First-principles data

We ran r2SCAN+rVV10 on AsIn2P [R3m] (ε_biax = -1.2% in the (0001) plane) (remark: doubtful: it includes the strain energy of another functional's geometry) and found that its strain energy per atom is -4.492 meV/atom.

When BaSi [Cmcm] (ε_biax = +3% in the (001) plane) is calculated with SevenNet-0 (machine-learned potential), the strain energy per atom is 8.311 meV/atom and the average in-plane stress (σ_xx + σ_yy)/2 (tensile > 0) is 1.415 GPa.

When double perovskite Ba2MgO6W (uniaxial [001] strain of -3%) is calculated with PBE, the strain energy per atom is 6.492 meV/atom and the uniaxial tensile stress (negative in compression) is -5.157 GPa.

When Ge3PtSe3Te [P4/mmm] (+2% axial strain along [110] at fixed cross-section) is calculated with PET-OMAD-S (machine-learned potential), the strain energy per atom is 2.947 meV/atom and the uniaxial tensile stress (negative in compression) is 2.216 GPa.

We ran PET-OMAD-S (machine-learned potential) on MgCd2ZnS4 [P3m1] (+1% biaxial strain in the (0001) plane) and found that its strain energy per atom is 1.422 meV/atom and its average in-plane stress (σ_xx + σ_yy)/2 (tensile > 0) is 0.996 GPa.

When Ba2LaO6Ru [P-1] (uniaxial [100] strain of +2%) is calculated with SevenNet-0 (machine-learned potential) (remark: doubtful), the strain energy per atom is 0.584 meV/atom and the uniaxial tensile stress (negative in compression) is 1.138 GPa.

When rock-salt LiCl [Fm-3m] (-1.6% uniaxial strain along [001]) is calculated with PET-OMat-S (machine-learned potential), the strain energy per atom is 0.533 meV/atom and the uniaxial tensile stress (negative in compression) is -0.655 GPa.

When Al2Sn2Sr3 [Immm] (ε_biax = +3% in the (001) plane) is calculated with MACE-MPA-0 (machine-learned potential), the strain energy per atom is 12.21 meV/atom and the average in-plane stress (σ_xx + σ_yy)/2 (tensile > 0) is 1.925 GPa.

We ran PBE+D3 on chalcopyrite CuInSe2 [I-42d] (ε_biax = +1.5% in the (001) plane) and found that its strain energy per atom is 1.922 meV/atom and its average in-plane stress (σ_xx + σ_yy)/2 (tensile > 0) is 0.877 GPa.

We ran PET-MAD-S 1.6 (machine-learned potential) on HfTi3Si4 [Pm] (-1.5% biaxial strain in the (001) plane) and found that its strain energy per atom is 6.213 meV/atom and its average in-plane stress (σ_xx + σ_yy)/2 (tensile > 0) is -4.406 GPa.

We ran PET-MAD-S 1.6 (machine-learned potential) on Cu5Ge2 [R-3m] (-1.2% biaxial strain in the (0001) plane) and found that its strain energy per atom is 3.113 meV/atom and its average in-plane stress (σ_xx + σ_yy)/2 (tensile > 0) is -3.159 GPa.

When Ge3S3Sb2Te3 [Cm] (ε_biax = -1.5% in the (100) plane) is calculated with r²SCAN, the strain energy per atom is 2.825 meV/atom and the average in-plane stress (σ_xx + σ_yy)/2 (tensile > 0) is -1.033 GPa.

When cubic diamond (C) (ε_biax = -1% in the (001) plane) is calculated with r²SCAN, the strain energy per atom is 4.534 meV/atom and the average in-plane stress (σ_xx + σ_yy)/2 (tensile > 0) is -12.49 GPa.

When GeO8Si3 [Cmmm] (ε_biax = +0.8% in the (001) plane) is calculated with SevenNet-0 (machine-learned potential), the strain energy per atom is 1.475 meV/atom and the average in-plane stress (σ_xx + σ_yy)/2 (tensile > 0) is 3.440 GPa.

We ran PET-OMAD-S (machine-learned potential) on B2O7PbSc2 [R32] (uniaxial [0001] strain of -1%) and found that its strain energy per atom is 0.272 meV/atom and its uniaxial tensile stress (negative in compression) is -0.550 GPa.

We ran PBEsol on K3Nb2O9Ta [P4mm] (uniaxial [110] strain of +3%) and found that its strain energy per atom is 8.915 meV/atom and its uniaxial tensile stress (negative in compression) is 7.699 GPa.

We ran SevenNet-l3i5 (machine-learned potential) on C6Hf2Ta3W [C2] (+2% axial strain along [100] at fixed cross-section) and found that its strain energy per atom is 6.556 meV/atom and its uniaxial tensile stress (negative in compression) is 8.947 GPa.

When AlGa5Sb6 [C222] (ε_biax = -3% in the (001) plane) is calculated with PBE, the strain energy per atom is 14.24 meV/atom and the average in-plane stress (σ_xx + σ_yy)/2 (tensile > 0) is -2.569 GPa.

We ran MACE-MPA-0 (machine-learned potential) on Mg2O6SiTi [R3] (uniaxial [0001] strain of -2.4%) and found that its strain energy per atom is 4.680 meV/atom and its uniaxial tensile stress (negative in compression) is -6.416 GPa.

We ran PET-MAD-S 1.6 (machine-learned potential) on In2Al2N3As [Pm] (+2.25% shear strain between [100] and [010]) and found that its strain energy per atom is 1.297 meV/atom and its tangential stress is 1.185 GPa.

We ran vdW-DF-C09 on tetradymite-type Sb2SeTe2 [R-3m] (biaxially strained by +1.6% in the (0001) plane, cell otherwise fixed) and found that its strain energy per atom is 5.132 meV/atom and its average in-plane stress (σ_xx + σ_yy)/2 (tensile > 0) is 1.566 GPa.

When B2 HfRu [Pm-3m] (-3% biaxial strain in the (110) plane, other dimensions held) is calculated with MACE-MPA-0 (machine-learned potential), the strain energy per atom is 46.31 meV/atom and the average in-plane stress (σ_xx + σ_yy)/2 (tensile > 0) is -15.61 GPa.

When La3O6Y [P3m1] (ε_biax = -0.5% in the (0001) plane) is calculated with PBE, the strain energy per atom is 0.660 meV/atom and the average in-plane stress (σ_xx + σ_yy)/2 (tensile > 0) is -1.220 GPa.

When Ge2SiSn3 [Cm] (-3.6% axial strain along [100] at fixed cross-section) is calculated with GFN1-xTB (tight binding), the strain energy per atom is 11.34 meV/atom and the uniaxial tensile stress (negative in compression) is -3.622 GPa.

We ran SevenNet-l3i5 (machine-learned potential) on IrNbO8Ru2 [Cmm2] (uniaxial [001] strain of -1%) and found that its strain energy per atom is 0.502 meV/atom and its uniaxial tensile stress (negative in compression) is -1.387 GPa.

When MoN2V [P63/mmc] (biaxially strained by +1.6% in the (0001) plane, cell otherwise fixed) is calculated with MACE-MPA-0 (machine-learned potential), the strain energy per atom is 11.46 meV/atom and the average in-plane stress (σ_xx + σ_yy)/2 (tensile > 0) is 11.67 GPa.

When IrNbO8W2 [Cmmm] (+1.12% shear deformation between [100] and [010]) is calculated with PBE, the strain energy per atom is 0.261 meV/atom and the tangential stress is 0.489 GPa.

When AlBN2 [P3m1] (ε_biax = -1.2% in the (0001) plane) is calculated with SevenNet-l3i5 (machine-learned potential), the strain energy per atom is 3.982 meV/atom and the average in-plane stress (σ_xx + σ_yy)/2 (tensile > 0) is -6.551 GPa.

We ran PET-MAD-S 1.6 (machine-learned potential) on Ag3Cu3Sn2 [Pm] (ε_biax = +2.4% in the (001) plane) and found that its strain energy per atom is 3.268 meV/atom and its average in-plane stress (σ_xx + σ_yy)/2 (tensile > 0) is 1.447 GPa.

When Al5Cu3Pt2 [P4/mmm] (ε_biax = -0.75% in the (001) plane) is calculated with r²SCAN, the strain energy per atom is 0.953 meV/atom and the average in-plane stress (σ_xx + σ_yy)/2 (tensile > 0) is -1.237 GPa.

When a sheet of InB2N3 (+1.5% uniaxial strain in its plane, at right angles to a shortest lattice vector) is calculated with PET-OMAD-S (machine-learned potential), the strain energy per atom is 4.243 meV/atom and the in-plane uniaxial stress (+ tensile, − compressive) is 2.566 N/m.

We ran PET-OMat-S (machine-learned potential) on Ag2AsLi2Sb3Sn2 [Fmm2] (ε_biax = -2.4% in the (100) plane) and found that its strain energy per atom is 6.002 meV/atom and its average in-plane stress (σ_xx + σ_yy)/2 (tensile > 0) is -1.519 GPa.